With LAK on r²SCAN geometries, we obtain for an O atom (bonded to 1 In and 2 Ga; 3.89 Å from the defect) at interstitial H (charge +1; as a hydroxyl; nearest metals Ga at 2.5 Å, In at 2.6 Å, In at 2.8 Å, Zn at 2.8 Å and Ga at 2.8 Å) in amorphous InGaZnO4 (remark: such values missed their lab check; a learned potential made the glass) a C_Q(¹⁷O) of 4.58 MHz.